Computed values

HfNiRhZn (100) surface (I-4m2), 8.1-Å-thick slab; TASK; electron work function 3.96 eV
AlBaPd₂ (100) surface (Pmmn), 8.6-Å-thick slab; DFT (r2SCAN); electron work function 3.01 eV
Pt₈Ta (001) surface (I4/mmm), 3.9-Å-thick slab; SG4; electron work function 5.51 eV
Al₃Cr (0001) surface (P6₃/mmc), 9.1-Å-thick slab; hybrid DFT (HSE06) (remark: doubtful); electron work function 4.29 eV